Simulation summary

Compound & Symmetry & Case & Method & Remark & Result \\
\hline
bare TiN(100) & - & reaction [C5H8O2]H* + RuO4 → [C5H8O2]ORuO2(OH)* at a full inhibitor layer of pivalic acid (bound by tBuCOOH → C5H9O2* + ½ H2; 3.9 per nm²), 1.78 nm² cell, gas at 10 Pa & transition-state theory on rev-vdW-DF2//r2SCAN+rVV10 & not checked against measurements; an unconfirmed saddle; each molecule is taken to wait as the bound ion; its electronic state is in doubt; the adsorbed precursor is ionized, so this holds only at about one per cell; the reference layer relaxed to a lower form; with estimated vibrations & log10 of net reaction events per site per second at 150 °C, disregarding competing reactions -8.1; log10 of net reaction events per site per second at 250 °C, disregarding competing reactions -6.6; log10 of net reaction events per site per second at 350 °C, disregarding competing reactions -7.0 \\
TiSi₂ & Fddd, No. 70 & vacancy-assisted gallium migration, substituting for Si, as a complex with a vacant Si site, axes ordered a < b < c & DFT (r2SCAN) & not checked against measurements & solute–vacancy binding energy (positive = attractive) 0.11 eV \\